Computed values

| formula | symmetry | theory | heat of formation [eV/atom] |
|---|---|---|---|
| In2Te2S | Imm2 | r²SCAN | -0.52 |
| barium gallate (BaGa2O4) | P63 | HSE06 | -2.32 |
| Na2AgSb | Cmcm | r²SCAN | -0.45 |
| CaLuHg6 | P-6m2 | r²SCAN | -0.37 |